MgAl (Fd-3m), on the lattice of LiAl / PET-OMat-S (machine-learned potential) / lowest zone-centre optic mode frequency (negative when imaginary) 244.4 cm⁻¹
TaSi (Pm-3m, #221) / PW91 / volume per atom 16 Å³ per atom
Heusler AlPd2Sc (Fm-3m, #225) / LDA / volume per atom 15 Å³ per atom
zinc-blende ZnO / PBEsol / Voigt-Reuss-Hill Poisson ratio ν_VRH 0.377 / longitudinal wave speed c_L in a polycrystal 5.874 km/s / aggregate shear-wave velocity V_S 2.610 km/s / θ_D^el 384.7 K [measured: ZnO (P63mc): longitudinal speed of sound = 6.33 km/s, Debye temperature = 416 K; ZnO (wurtzite, P63mc): Poisson's ratio = 0.353 (Voigt average from measured single-crystal stiffnesses); ZnO (zincite, P63mc): transverse speed of sound = 2.95 km/s]